Calculated properties

Crystal  System  Theory  Remark  ⁷⁵As isotropic hfcc [MHz]  ⁷⁵As dipolar hyperfine coupling A_dip (A∥ = A_iso + 2A_dip) [MHz]
zinc blende gallium(III) arsenide  nitrogen atom occupying an arsenic lattice site next to a gallium-on-arsenic antisite (N_As–Ga_As), charge 0, spin 1, about Cs symmetry, nucleus: As with 4 Ga at 2.45 to 2.47 Å, 4.02 Å from the atom with the most spin, mean of 2 alike, the lower in isotropic coupling's size of 2 such  HSE06  the ground state is unsure; the isotropic part lacks core polarization; in a test radical the isotropic part was over 25% off the all-electron value  21.7  7.52